Simulation summary

Crystal & Case & Method & Isotropic ¹⁴N hyperfine coupling a [MHz] & Axial ¹⁴N hyperfine coupling b (A∥ = a + 2b) [MHz] & Quadrupole coupling eQVzz/h of ¹⁴N [MHz] & Net spin on the atom (in its Voronoi cell) [electrons] \\
\hline
wurtzite AlN & palladium substituting for aluminum, charge 0, spin 3/2, about C3v symmetry, nucleus: N with 4 Al at 1.88 to 1.90 Å, 4.8 Å from the atom with the most spin, mean of 6 alike & PBEsol on HSE06 geometries & 0.72 & 0.38 & -0.10 & 0.019 \\